r2SCAN ΔSCF on r2SCAN+rVV10 geometries predicts that a C atom (bonded to O and Mo, and to La of the surface) of intact adsorbed Mo(CO)6 on bare hexagonal La2O3(0001) surface (adsorbed at a surface density of 0.83 × 10¹⁴ per cm²) (remark: not checked against measurements; a bond of the surface opens; a little less sure, as it converged slowly) has a C 1s CLS relative to the C bonded to O and Mo in gas-phase molybdenum hexacarbonyl of -2.46 eV and a final-state (screening) part of the C 1s shift (relative to C bonded to O and Mo in gaseous hexacarbonylmolybdenum) of -1.44 eV. PBEsol ΔSCF on r2SCAN+rVV10 geometries gives a C atom (in CH3; bonded to 3 H, and to Al of the surface) of reacted AlMe3 (split into C2H6Al (on Al and O) and CH3 (on Al)) on hydroxylated α-Al2O3(1-102) (4.1 terminal OH/nm², 4.1 bridging OH/nm²) (adsorbed at a surface density of 0.82 × 10¹⁴ per cm²) (remark: not checked against measurements; other products may be lower) a C 1s core-electron binding energy shift (ΔCEBE) relative to C attached to 3 H and Al in an isolated Al(CH3)3 molecule of -1.93 eV. PBEsol ΔSCF on r2SCAN geometries gives a defect pair of substitutional carbon on the oxygen site and copper at an interstitial site (C_{O}–Cu_{i}) in monoclinic hafnia (charge -1, on the O site with 4 Hf at 2.14 to 2.25 Å, atom: C with 1 Cu at 1.92 Å and 4 Hf at 2.13 to 2.22 Å, part of the defect) (remark: such values missed their lab check) a C 1s core-level shift with respect to the carbon interstitial in the +4 charge state of -10.76 eV. PBEsol ΔSCF on r2SCAN+rVV10 geometries gives a C atom (bonded to 3 C and N; one of 2 alike) of intact adsorbed Mo(NtBu)2(NMe2)2 on (0001) face of ruthenium with 25% of its hcp hollows filled by oxygen in a 2×2 superstructure (adsorbed at a surface density of 0.57 × 10¹⁴ per cm²) (remark: not checked against measurements) a core-level C 1s binding-energy shift (relative to C bonded to N and 3 C in gaseous Mo(NtBu)2(NMe2)2, after adding the adsorbate-free surface's work function) of 0.00 eV. HSE06 ΔSCF on r2SCAN+rVV10 geometries predicts that a C atom (bonded to 3 H and Si; one of 3 alike) of intact adsorbed SiMe3(NMe2) on clean Si(100)-p(2×2) with buckled dimers (adsorbed at a surface density of 0.85 × 10¹⁴ per cm²) (remark: not checked against measurements) has a C 1s CLS (reference: C bonded to 3 H and 1 Si in gaseous TMSDMA) of -0.02 eV. r2SCAN ΔSCF on r2SCAN+rVV10 geometries gives a C atom (in C4H8O; bonded to 2 H and 2 C; one of 2 alike) of reacted butanal (turned into C5H11O (with CH3 from the slab, on Si)) on amorphous SiO2 surface with Si-CH3 species at an areal density of 4.1 nm⁻² (adsorbed at a surface density of 0.69 × 10¹⁴ per cm²) (remark: not checked against measurements; one small patch, and a learned potential made the glass; other products may be lower) a core-level C 1s binding-energy shift (relative to C bonded to 2 H and 2 C in gaseous butanal, a mean over 2 such atoms) of -1.61 eV, an initial-state part of the C 1s shift (relative to C bonded to 2 H and 2 C in gaseous butanal, a mean over 2 such atoms) of -0.70 eV and a final-state (screening) part of the C 1s shift (relative to C bonded to 2 H and 2 C in gaseous butanal, a mean over 2 such atoms) of -0.91 eV. RPBE ΔSCF on r2SCAN+rVV10 geometries gives a C atom (in C14H17Ru; bonded to H and 2 C, and to Ir of the surface; one of 2 alike) of reacted Ru(EtCp)2 (split into C14H17Ru (on Ir) and H (on Ir)) on bare (111)-oriented iridium surface (adsorbed at a surface density of 0.98 × 10¹⁴ per cm²) (remark: not checked against measurements; other products may be lower) a core-level C 1s binding-energy shift (relative to C bonded to H, 2 C and Ru in gaseous Ru(EtCp)2, a mean over 8 such atoms, after adding the adsorbate-free surface's work function) of -0.26 eV. CCSD(T) with a fixed core hole on r2SCAN+rVV10 geometries gives a C atom (bonded to 2 H and C) of gaseous propene (isolated molecule) a C 1s CLS relative to C coordinated to 4 H in an isolated CH4 molecule of -0.53 eV. PBEsol ΔSCF on r2SCAN+rVV10 geometries gives a C atom (in CH3; bonded to 3 H, and to 3 Co of the surface) of the adsorbed product of the step OMe* → O* + CH3* (earlier: OMe is adsorbed alone) on bare (0001)-oriented cobalt surface (adsorbed at a surface density of 1.19 × 10¹⁴ per cm²) (remark: not checked against measurements; the product may have lower forms) a core-level C 1s binding-energy shift (relative to C bonded to 3 H and O in gaseous MeOH, after adding the adsorbate-free surface's work function) of -3.63 eV. HSE06 ΔSCF on r2SCAN geometries gives a defect pair of substitutional carbon on the oxygen site and substitutional scandium on the hafnium site (C_{O}–Sc_{Hf}) in HfZrO4 (HZO) (space group #7) (polar orthorhombic phase, Hf and Zr in alternate (001) planes, charge -1, on the O site with 2 Hf at 2.04 to 2.13 Å and 1 Zr at 2.17 Å, atom: C with 1 O at 1.53 Å, 2 Zr at 2.17 to 2.55 Å, 1 Hf at 2.19 Å and 1 Sc at 2.20 Å, part of the defect) (remark: such values missed their lab check) a C 1s BE shift referenced to the carbon-on-oxygen defect with charge -2 of 2.48 eV. PBEsol ΔSCF on r2SCAN+rVV10 geometries gives a C atom (bonded to H and 2 C, and to Si of the surface) of intact adsorbed RuCp2 on bare C54-TiSi2(001) (coverage 0.64 per nm²) (remark: not checked against measurements; the thin slab distorts; the surface is metastable, as it has a lower form; partly dissociated, with a bond stretched by over 18%; a bond of the surface opens) an EB(C 1s) + Φ(adsorbate-free surface) − EB(C 1s, C bonded to H, 2 C and Ru in RuCp2 gas) of -2.08 eV. HSE06 ΔSCF on r2SCAN+rVV10 geometries predicts that a C atom (bonded to O and 2 C, and to O of the surface) of intact adsorbed acetylacetone (enol) on (0001) face of wurtzite-structure ZnO after hydroxylation, carrying 5.6 OH bridges per nm² (adsorbed at a surface density of 0.92 × 10¹⁴ per cm²) (remark: not checked against measurements; the slab has an unscreened polarization field; at best metastable, as a reacted form is lower; a bond of the surface opens) has an EB(C 1s) − EB(C 1s of Hacac gas, site bonded to O and 2 C with heavy atoms at 1.31, 1.38 and 1.49 Å) of -1.87 eV. r2SCAN ΔSCF on r2SCAN+rVV10 geometries predicts that a C atom (bonded to H, 2 C and Pt; one of 3 alike) of intact adsorbed Pt(MeCp)Me3 on hydroxylated monoclinic ZrO2(-111), with 4.5 bridging OH per nm² (coverage 0.75 per nm²) (remark: not checked against measurements) has a core-level C 1s binding-energy shift (relative to C bonded to H, 2 C and Pt in gaseous Pt(MeCp)Me3, a mean over 3 such atoms) of -0.67 eV, an initial-state part of the C 1s shift (relative to C bonded to H, 2 C and Pt in gaseous Pt(MeCp)Me3, a mean over 3 such atoms) of 0.34 eV and a final-state (screening) part of the C 1s shift (relative to C bonded to H, 2 C and Pt in gaseous Pt(MeCp)Me3, a mean over 3 such atoms) of -1.01 eV. r2SCAN ΔSCF on r2SCAN+rVV10 geometries gives a C atom (bonded to 3 H and Al; one of 3 alike) of intact adsorbed AlMe3 on hydroxylated anatase TiO2(001), with 4.7 terminal OH per nm² (coverage 0.78 per nm²) (remark: not checked against measurements; the real surface's full reconstruction is left out; at best metastable, as a reacted form is lower) a C 1s core-electron binding energy shift (ΔCEBE) relative to C attached to 3 H and Al in an isolated Al(CH3)3 molecule of -1.41 eV, a C 1s core-level shift in the initial-state approximation, referenced to C bonded to 3 H and Al in gaseous Al(CH3)3 of -0.22 eV and a C 1s CLS final-state contribution (ref. C bonded to 3 H and Al, gaseous TMA) of -1.19 eV. PBEsol ΔSCF on r2SCAN+rVV10 geometries gives a C atom (in C2H5Al; bonded to 2 H, C and Al) of the adsorbed product of the step O-H* + O-AlEt2* → (O)2AlEt* + C2H6 (earlier: AlEt3 monomer binds at O-H and loses Et as C2H6) on amorphous InGaZnO4 with 6.9 OH per nm² (coverage 0.86 per nm²) (remark: not checked against measurements; one small patch, and a learned potential made the glass; the surface is metastable, as it has a lower form; the product may have lower forms) a ΔBE(C 1s) vs. C bonded to 2 H, C and Al in AlEt3(g) of -1.62 eV. r2SCAN ΔSCF on r2SCAN+rVV10 geometries gives a C atom (bonded to 3 H and Al, and to W of the surface) of intact adsorbed AlMe2(OiPr) on bare W(110) (coverage 0.88 per nm²) (remark: not checked against measurements; at best metastable, as a reacted form is lower) a core-level C 1s binding-energy shift (relative to C bonded to 3 H and Al in gaseous AlMe2(OiPr), 1.95 Å from its heavy neighbour, after adding the adsorbate-free surface's work function) of -1.31 eV, an initial-state part of the C 1s shift (relative to C bonded to 3 H and Al in gaseous AlMe2(OiPr), 1.95 Å from its heavy neighbour, after adding the adsorbate-free surface's work function) of 1.63 eV and a final-state (screening) part of the C 1s shift (relative to C bonded to 3 H and Al in gaseous AlMe2(OiPr), 1.95 Å from its heavy neighbour, after adding the adsorbate-free surface's work function) of -2.94 eV.